Calculated properties

At the DFT (r2SCAN) level, sodium diffusion by exchange with a vacancy in NTi2 (P42/mnm) (on Ti's site, paired with a vacancy of Ti) shows a Na magnetic moment in the lowest-energy configuration of 0 μ_B, a ΔV_rel (ground state) of 2.5 Å3 and a minimum Na-N distance in the ground state of 2.15 Å.